First-principles data

Q: What does r2SCAN+SOC give for cobalt aluminum germanide (CoAlGe) [P4/nmm] (+2% biaxial strain parallel to (110))?
A: The total magnetic moment per atom is 0.20 Bohr magnetons per atom.